ordered Sn0.5Ge0.5 (Pmna, No. 53), ε_[010] = -1%, uniaxial; r2SCAN+D3(BJ); average DOS within approximately ±0.2 eV of the Fermi level 0.068 states/eV per atom; total energy per atom referenced to zero strain 0.844 meV/atom; σ (uniaxial, tension positive) -0.980 GPa
BeZnSn2N4 (I-4, No. 82); optPBE-vdW; CBM effective mass 0.09 mₑ
MnZn3Te4 (P-42m), +1.6% biaxial strain in the (110) plane; vdW-DF2; net spin moment 0.00 μ_B/atom
NiB4 (R-3m), -2% biaxial strain in the (0001) plane; r2SCAN meta-GGA; unit cell dimension a 2.845 Å; lattice constant c 15.15 Å; density 4.779 g/cm³; mean nearest-neighbour distance 1.752 Å; d_min(B–first shell) 1.670 Å; longest B bond length in the first coordination shell 2.108 Å
Pt2CdAl (P4/mmm); GGA-PBEsol; bulk modulus B0 177 GPa
PtAu3 (C2/m, No. 12), biaxially strained by +2.4% in the (001) plane, cell otherwise fixed; GGA-PBEsol; average Fermi velocity 7.382 10⁵ m/s; total energy per atom referenced to zero strain 22.42 meV/atom; half-trace of the in-plane stress tensor (compression negative) 8.524 GPa
ordered Ba0.8Ca0.2Te (I4/mmm, No. 139); PET-OMat-S (machine-learned potential) (remark: without LO-TO splitting); top zone-centre optical mode 158 cm^-1
NaGaIn2Br6 (R-3, No. 148); r2SCAN meta-GGA (remark: without LO-TO splitting); top zone-centre optical mode 179 cm^-1